DFT results

Formula & Symmetry & Theory & Crystallographic density D$_x$ [g/cc] & Energy above the convex hull of competing phases [meV per atom] \\
\hline
Br3Cl & Pma2 & r²SCAN+D4 & 3.44 & 18 \\